Computed values

ordered Al₀.₂₅In₀.₇₅ in Pm3̄m by r²SCAN (remark: doubtful: it includes the strain energy of another functional's geometry) -> energy of mixing from Al and In in the Fm-3m structure 140.9 meV/atom